{"compound": "Sr2LiZn2Sb3", "space_group": "P63/mmc", "system": "at 0.5 GPa", "method": "vdW-DF2", "calculated band gap [eV]": 0.00}
{"compound": "tetragonal ordered MnS0.5Te0.5", "space_group": "No. 122", "method": "MACE-MPA-0 (machine-learned potential)", "remark": "not the ground state", "bulk modulus [GPa]": 38}
{"compound": "rhombohedral GaInMgO4", "space_group": "No. 160", "method": "SevenNet-l3i5 (machine-learned potential)", "bulk modulus [GPa]": 143}
{"compound": "monoclinic C6H18Cl4P2Si", "space_group": "No. 14", "method": "rVV10", "calculated band gap [eV]": 3.86}
{"compound": "hexagonal Mo3S8V", "space_group": "No. 194", "method": "DFT-PBEsol", "remark": "doubtful: it includes the strain energy of another functional's geometry", "energy relative to the Pmm2 order [meV/atom]": 2.483}
{"compound": "rhombohedral C2Ge6Si7Sn", "space_group": "No. 160", "system": "-1.6% (0001) biaxial strain", "method": "DFT-r2SCAN", "strain normal to the (0001) plane [%]": 0.573}
{"compound": "trigonal Mo2S4Se2V", "space_group": "No. 156", "method": "optB88-vdW", "density of states within about 0.2 eV of the Fermi level [states/eV per atom]": 0.135, "spin polarisation near the Fermi level [%]": -5.27, "largest spin moment on one atom [μB]": 0.936}
{"compound": "hexagonal ordered GaTe0.5Se0.5", "space_group": "No. 187", "method": "HSE06+D3", "volume [Å³ per atom]": 27.8}
{"compound": "monoclinic C4H12AuN2O6", "space_group": "No. 15", "system": "in the C4H12CuN2O6 lattice", "method": "vdW-DF-cx", "density of states within about 0.4 eV of the Fermi level [states/eV per atom]": 0.111}
{"compound": "rhombohedral Fe17La2", "space_group": "No. 166", "system": "-2% (0001) biaxial strain", "method": "DFT-PBEsol", "remark": "doubtful: the average over energy may be far from the value at the Fermi level itself, and can even change the other way", "density of states within about 0.4 eV of the Fermi level [states/eV per atom]": 1.404}
{"compound": "PbCd2Se3", "space_group": "P3m1", "method": "DFT-HSE06", "calculated smallest direct gap [eV]": 1.886}
{"compound": "tetragonal Bi2Ca2CsK", "space_group": "No. 99", "method": "RPA@r2SCAN", "formation energy [eV per atom]": -0.84}
{"compound": "tetragonal BiMnO4", "space_group": "No. 141", "system": "parallel spins", "method": "DFT-PBEsol", "volume [Å³ per atom]": 13.9}
{"compound": "triclinic C10H6Cl2AuI4N2", "space_group": "No. 2", "system": "-3% (001) biaxial strain", "method": "r2SCAN+D3(BJ)", "calculated band gap [eV]": 0.00}
{"compound": "β-aluminium titanate", "space_group": "No. 63", "method": "DFT-HSE06", "formation energy [eV per atom]": -3.16, "measured": "formation enthalpy -2625.5 kJ/mol, or -3.4014 eV/atom (298 K)"}
{"compound": "CuAs2O4", "space_group": "P42/mbc", "system": "+1.5% biaxial strain in the (110) plane", "method": "r2SCAN+D3(BJ)", "lattice constant a [Å]": 8.581, "lattice constant c [Å]": 5.617, "density [g/cm³]": 4.456, "mean distance to the nearest neighbour [Å]": 1.814, "shortest distance from As to its first shell of neighbours [Å]": 1.770, "longest distance from As to its first shell of neighbours [Å]": 1.834, "measured": "unstrained CuAs2O4 (trippkeite, P42/mbc): a = 8.55 Å, density 4.49 g/cm³ (single crystal)"}